DFT results

With rSCAN, we obtain for substitutional silicon on the gallium site (Si_{Ga}) in zinc-blende GaN (F-43m, cubic) (on 1 of 16 sublattice sites) (remark: doubtful: it includes the strain energy of another functional's geometry) a substitution energy of 0.2 eV.